Computed values

r2SCAN+rVV10 gives Ag1 As1 Cu2 Te4 (space group #121) a colour CIELAB (L*) of 70, a colour CIELAB (a*) of -1, a colour CIELAB (b*) of 6 and a colour CIELAB (C*) of 6.
DFT (r2SCAN) predicts that Ba3 O9 Te2 Zn1 (space group #164) has a colour CIELAB (L*) of 38, a colour CIELAB (a*) of 0.00, a colour CIELAB (b*) of 1 and a colour CIELAB (C*) of 1.
DFT (r2SCAN) predicts that Au1 Pd1 Pt2 Sc4 (space group #166) has a colour CIELAB (L*) of 72, a colour CIELAB (a*) of 5, a colour CIELAB (b*) of 32 and a colour CIELAB (C*) of 32.
DFT (r2SCAN) predicts that Au1 Hf1 Pd1 (space group #12) has a colour CIELAB (L*) of 70, a colour CIELAB (a*) of -4, a colour CIELAB (b*) of -4 and a colour CIELAB (C*) of 6.
DFT (r2SCAN) predicts that Al1 Ca2 Ni2 (space group #15) has a colour CIELAB (L*) of 82, a colour CIELAB (a*) of -1, a colour CIELAB (b*) of 6 and a colour CIELAB (C*) of 6.
r2SCAN+U predicts that Sr3Co2O7 (space group I4/mmm) has a colour CIELAB (L*) of 69, a colour CIELAB (a*) of 5, a colour CIELAB (b*) of 10 and a colour CIELAB (C*) of 11.
DFT (r2SCAN) gives Cu2 Rh1 Se4 (space group #10) a colour CIELAB (L*) of 72, a colour CIELAB (a*) of -4, a colour CIELAB (b*) of -3 and a colour CIELAB (C*) of 5.
DFT (r2SCAN) gives Ge1 Ni1 Zn1 (space group #216) a colour CIELAB (L*) of 74, a colour CIELAB (a*) of 7, a colour CIELAB (b*) of 2 and a colour CIELAB (C*) of 8.
DFT (r2SCAN) gives Hf2 P1 Te1 (space group #194) a colour CIELAB (L*) of 69, a colour CIELAB (a*) of 6, a colour CIELAB (b*) of 6 and a colour CIELAB (C*) of 8.
DFT (r2SCAN) predicts that Sr3Ca4Au4 (space group Immm) has a colour CIELAB (L*) of 87, a colour CIELAB (a*) of 0.00, a colour CIELAB (b*) of 6 and a colour CIELAB (C*) of 6.
DFT (r2SCAN) predicts that Ba1 In2 Mg3 (space group #194) has a colour CIELAB (L*) of 82, a colour CIELAB (a*) of 2, a colour CIELAB (b*) of 4 and a colour CIELAB (C*) of 4.
DFT (r2SCAN) gives Ba2 Mg6 Sn3 (space group #189) a colour CIELAB (L*) of 78, a colour CIELAB (a*) of -2, a colour CIELAB (b*) of -1 and a colour CIELAB (C*) of 2.